Computed values

## Ir(111)/Pca2_1-Hf₀.₅Zr₀.₅O₂(111)/Ir(111) junction in short circuit, 6 cation planes thick, ordered alloy, fcc Ir strained to fit the film, abrupt single-domain model, polarization counted from cubic fluorite, polarized from bottom to top, with one O vacancy just under cation plane 6 from the bottom (by its place in the cubic fluorite), on a site that is fourfold in the bulk, one per 45 Å², neutral cell
r²SCAN+rVV10 results
remark: not checked against measurements
distance between the vacant site and its nearest Zr neighbour in the relaxed structure: 2.27 Å
distance between the vacant site and its nearest O neighbour in the relaxed structure: 1.84 Å
distance between the vacant site and its nearest Hf neighbour in the relaxed structure: 1.98 Å